DFT results

| Compound | System | Method | Work function [eV] |
|---|---|---|---|
| TiFe2Rh | (110) film, about 8 Å thick, with Os for the outermost Fe | DFT (PBEsol) | 4.55 |